Co_Ru at the Σ5(210)[001] STGB in RuAl (CsCl structure), 0.84 solute atoms per nm² by DFT (PBEsol) (remark: not checked against measurements; the functionals disagree on the sign) → segregation energy at the most favorable site relative to the corresponding bulk RuAl site, negative if segregating 0.16 eV